When a surface Zr atom (bonded to 6 O, and to O of the adsorbate; 1.2 Å below the adsorbate-free surface's top heavy atom) beside reacted SiMe3(OH) (split into C3H9OSi (on Zr) and H (on O)) on clean monoclinic ZrO2(-111) slab (surface concentration Γ = 0.75 nm⁻²) is calculated with r²SCAN+rVV10 (remark: other products may be lower), the smallest bonded Zr–O distance is 2.13 angstrom, the Zr-O bond length (max) is 2.35 angstrom and the Zr–O bond length to the adsorbate is 2.00 angstrom.